Simulation summary

Experiment gives KFeS2 (C2/c) a density of 2.563 g/cm³. r2SCAN+rVV10 predicts that KFeS2 (space group C2/c, monoclinic) has a ρ_calc of 2.74 g/cm³, a formation energy ΔEcp relative to the most competing phases of -46 meV atom⁻¹ and a cohesive energy (E_coh) of 4.03 eV/atom.